Simulation summary

CH$_{3}$OH adsorbed on the Ir(111) surface precovered with 2.9 × 10^14 PF$_{3}$/cm², slab area 1.03 × 10⁻¹⁴ cm² per cell by rev-vdW-DF2 → shortest O-Ir distance (adsorbate O, surface Ir) 2.26 Å, C–H bond distance in the adsorbate 1.10 Å, C–O bond distance in the adsorbate 1.45 Å, O–H bond distance in the adsorbate 0.98 Å